Crystal & Case & Theory & Remark & Arrhenius E_des for intact molecular desorption at 250 °C [eV] & log10 of the rate constant for non-dissociative desorption in s⁻¹ at 150 °C & log10 of the rate constant for non-dissociative desorption in s⁻¹ at 250 °C & log10 of the rate constant for non-dissociative desorption in s⁻¹ at 350 °C \\
\hline
amorphous HfO2 with 6.7×10¹⁴ OH/cm² & HfCl4 adsorbed on a full inhibitor layer of hexafluoroacetylacetone (enol) (bound by Hhfac + OH* → C5HO2F6* + H2O; 2.5 per nm²), less one molecule per cell,, 1.19 nm² supercell & transition-state theory on HSE06-D3(BJ)//r2SCAN+rVV10 & not checked against measurements; one patch of a glass that a learned potential made; the reference layer relaxed to a lower form; with estimated vibrations & 1.61 & -2.1 & 1.6 & 4.1 \\